Calculated properties

- amorphous SiO2 with 1.4 free OH per nm², etch step (*O)3SiF + HF(g) + HF(g) → (*O)2SiF2 + *OH + HF(g) (HF breaking the Si-O back bond, with a second HF as the proton's relay), at the Si that starts bonded to F at 1.58, O at 1.62, O at 1.64 and O at 1.66 Å, whose 1.66 Å bond breaks, 1.45 nm² cell: r²SCAN+rVV10 (remark: one patch of a glass that a learned potential made; one site of one small amorphous model; the surface is metastable, as it has a lower form) lower-bound value of the transition structure's imaginary frequency 570 cm-1
- silicon (100)-(2×1) with a single hydrogen on each dimer atom, etch step (*Si)2(*SiH)SiH + HF(g) + H2O(g) → (*Si)2SiHF + *SiH2 + H2O(g) (HF breaking the Si-Si dimer bond, with H2O as the proton's relay), 1.18 nm² cell: r²SCAN+rVV10 lower bound for the TS imaginary mode (magnitude) 249 cm-1